## InAlSb2 in R3m, (11-20) surface, ending in InAlSb2 over InAlSb2, from the bulk band edges
r2SCAN+rVV10 results
electron affinity χ: 3.83 eV

## AlSr$_2$ in C2/m, (100) face, Sr termination above Sr and Al
r2SCAN results
isotropic part of the surface stress tensor (positive for tension): -0.1 N/m